## GeSi<sub>3</sub> (P-4m2, no. 115), ruthenium substituting for germanium (Ru<sub>Ge</sub>), an ordered alloy
DD-RSH-CAM results
distance from the Ru atom to its nearest neighbour, Si (charge 0): 2.29 Å
displacement of the Ru atom from the lattice site (charge 0): 0.04 Å